DFT results

Bi4 S1 Te5 [R-3m, No. 166] / r2SCAN meta-GGA / E$_b$ (hydrogenic donor): 1.3 meV / orbit radius of a donor electron in the hydrogenic model: 107.6 Å / static relative permittivity ε$_r$ screening a point charge: 55.7
wurtsalt ZnZrN$_2$ / r2SCAN meta-GGA / E$_b$ (hydrogenic donor): 49.7 meV / orbit radius of a donor electron in the hydrogenic model: 4.4 Å / static relative permittivity ε$_r$ screening a point charge: 32.9